DFT results

crystal; symmetry; case; functional; remark; change in rigid work of separation per Ge atom relative to the pure crystal [eV]; maximum traction under rigid separation (estimated at the r2SCAN peak-traction opening) [GPa]; relative shift of the maximum traction from the pure-crystal value, estimated at the opening of maximum traction in r2SCAN [%]
copper (Cu); #225; brittle cleavage along a (111) sheet of Ge solutes occupying Cu lattice sites, Γ_Ge = 4.52 nm⁻² (1 per 4 primitive 2D cells), cell charge q = 0, cleaved between atomic planes spaced by 2.06 Å; RPBE on rescaled r²SCAN geometries; not checked against measurements; -0.64; 14.8; -14.7